1. cubic Cu2O (red copper oxide) (Pn-3m), chlorine-for-oxygen substitution, q = +1: r2SCAN (remark: such values missed their lab check, which had only other elements) Cu 2p core-electron binding energy shift ΔCEBE referenced to defect-free bulk (initial-state model, mean of 4 atoms at a distance of 2.1 Å from the defect centre) 0.89 eV, Cu 2p core-electron binding energy shift ΔCEBE referenced to defect-free bulk (initial-state model, mean of 12 atoms at a distance of 3.5 Å from the defect centre) 0.59 eV